First-principles data

O on P's site next to P on In's site in zinc-blende InP [F-43m] (charge +1) was studied in DFT (r2SCAN), where its Bader charge on a single P atom at 1.7 Å from the defect centre equals 0.06 e, its average Bader charge of 3 In atoms 2.9 Å from the defect center equals 1.02 e, its average Bader charge of 3 P atoms 3.3 Å from the defect center equals -0.59 e, its average Bader charge of 5 In atoms 4.3 Å from the defect center equals 0.82 e and its average Bader charge of 3 P atoms 5.0 Å from the defect center equals -0.82 e.

Within DFT (r2SCAN), interstitially incorporated P in amorphous Ru50Ti50 (relaxed from the largest voids, mean over sites) (remark: a learned potential made the glass) is found to have a Bader charge of P at rest of -1.07 e, a VB(P), relaxed site of 15.7 Å³, a magnetic moment on P at its relaxed site of 0 Bohr magnetons and a d_min(P–X) at rest, X = any neighbouring atom of 2.33 Å.

Within DFT (r2SCAN), the complex formed by a Si vacancy defect and a P dopant on a Si site in hafnon (HfSiO4) (charge -3, atom: P with 4 O at 1.53 to 1.54 Å, part of the defect) is found to have a ground-state q_Bader(P) of 3.75 e.

Within r²SCAN on r²SCAN+rVV10 geometries, a P atom (bonded to 3 H, and to Hf of the surface) of intact adsorbed PH3 on bare m-HfO2(001) surface (coverage 0.95 per nm²) (remark: the surface is metastable, as it has a lower form) is found to have a ground-state partial charge on P from Bader analysis of 1.44 e, a P Bader charge (core-hole state, incl. hole charge) of 0.25 e and a Bader electrons gained by the adsorbate upon core-hole creation (overestimates the charge transfer) of 0.24.

Within DFT (r2SCAN), migration of the P interstitial in AuAl2 [#225] (at rest P takes a site of Au and pushes that atom out, at the highest saddle for diffusion in three dimensions, P next to 3 Al and 3 Au, host Al displaced off the lattice sites) is found to have a net Bader charge of phosphorus of -1.19 e and a phosphorus atomic volume V from Bader partitioning of 22.3 Å³.

The complex formed by a P dopant on a Si site and an As dopant on a Si site in 4H-SiC (4H polytype, charge 0, on the Si site with 4 C at 1.88 to 1.89 Å and the Si site with 4 C at 1.89 to 1.90 Å, atom: P with 4 C at 1.67 to 1.94 Å, part of the defect) was studied in DFT (r2SCAN), where its ground-state q_Bader(P) equals 2.31 e.

P migration by the interstitial mechanism in TiSi2 [Cmcm] (at rest P takes a site of Si and pushes that atom out, at the highest saddle for diffusion within the (010) plane, P next to 4 Si and 1 Ti, host Si displaced off the lattice sites) was studied in DFT (r2SCAN), where its net Bader charge of phosphorus equals -1.64 e and its phosphorus atomic volume V from Bader partitioning equals 17.7 Å³.

Within DFT (r2SCAN), the V_Mo–P complex in MoN [#62] (P next to 3 N) is found to have a net Bader charge of phosphorus of 1.80 e and a phosphorus atomic volume V from Bader partitioning of 8.5 Å³.

A P atom (bonded to 3 H, and to Zr of the surface) of intact adsorbed PH3 on hydroxylated monoclinic ZrO2(-111), with 4.5 bridging OH per nm² (coverage 0.75 per nm²) was studied in r²SCAN on r²SCAN+rVV10 geometries, where its ground-state partial charge on P from Bader analysis equals 1.44 e, its P Bader charge (core-hole state, incl. hole charge) equals 0.33 e and its Bader electrons gained by the adsorbate upon core-hole creation (overestimates the charge transfer) equals 0.17.